First-principles data

Hf1 N4 Ti3 [#194] by r2SCAN meta-GGA -> net magnetization 0.0 Bohr magnetons per atom
GeN [P3m1] by r2SCAN meta-GGA -> calculated direct band gap 2.52 eV
Be1 F4 Sr1 [#88] by r2SCAN meta-GGA -> volume per atom 12 A^3/atom
Co15 W4 [#176], (11-20) surface by r2SCAN meta-GGA -> surface energy per unit area 2.9 J/m2
antiperovskite PtCu3N, (100) surface by r2SCAN meta-GGA -> surface energy per unit area 1.4 J/m2
Cu1 Er1 O4 Zn2 [#164] by r2SCAN meta-GGA -> heat of formation -2.1 eV/atom
Bi3 Pt4 Sb5 [#146] by r2SCAN meta-GGA -> net magnetization 0.0 Bohr magnetons per atom
Ac3 Ba1 Cu2 N4 [#38] by r2SCAN meta-GGA -> modulus of elasticity in shear 45 GPa, E-modulus 117 GPa
As1 La1 O9 W2 [#15] by r2SCAN meta-GGA -> modulus of elasticity in shear 19 GPa, E-modulus 49 GPa
Cu1 Ga1 Te4 Zn2 [#7] by r2SCAN meta-GGA -> volume per atom 28 A^3/atom
SiO2 [Ia-3], interstitial Na by r2SCAN, against HSE06's band edges -> donor energy level below the bottom of the conduction band 1.55 eV, min(E_T − E_V, E_C − E_T) for the deepest defect level 1.55 eV
TiV4HgCd2 [P4/nmm] by r2SCAN meta-GGA -> theoretical density 8.15 g/cm3, E_hull (compound itself excluded from the hull) 46 meV atom⁻¹, atomisation energy per atom 3.23 eV/atom, DOS(E_F) 1.02 per eV per atom